Calculated properties

When Ni6PtGe (space group P4/mmm, #123) is calculated with r²SCAN, the atomic volume is 11.5 Å³ per atom.

We ran r2SCAN+rVV10 on CsGaGe4Se10 (space group I-4, #82) and found that its atomic volume is 36.5 Å³ per atom.

We ran HSEsol on Cs24PdTh12Se35 (space group Cm, #8) and found that its atomic volume is 36.9 Å³ per atom.

We ran r²SCAN on MgPt5Ag2 (space group P2/m, #10) and found that its atomic volume is 15.7 Å³ per atom.

We ran r²SCAN on Sr3LaTi4O12 (space group Im-3, #204) and found that its atomic volume is 12.0 Å³ per atom.

When Mg2HgAl2Se6 (space group C2) is calculated with r²SCAN, the atomic volume is 26.4 Å³ per atom.

When Ni6V2O9 (space group P-1, #2) is calculated with HSE06, the atomic volume is 9.6 Å³ per atom.

When CaMo3S4 (space group P-1, #2) is calculated with r2SCAN+rVV10, the atomic volume is 18.9 Å³ per atom.